First-principles data

According to r2SCAN, the (110) surface plane of tetragonal AgCu (space group P4/nmm, tetragonal) (5.9 Å film) has a mean distance to the nearest neighbour of 2.529 Å, a distance between the film's outermost nuclei of 4.162 Å and a shortest distance between two atoms of 2.398 Å.
At the PBEsol level, the (001) surface plane of orthorhombic nickel germanide (5.7 Å film) shows a density of states within about 0.2 eV of the Fermi level of 0.512 states/eV per atom.